{"compound": "Rb2Mg2BiAs", "space_group": "Imma, no. 74", "method": "SCAN+rVV10", "remark": "doubtful: it includes the strain energy of another functional's geometry", "energy of mixing from RbMgAs and RbMgBi in the P4/nmm structure [meV/atom]": 18.95}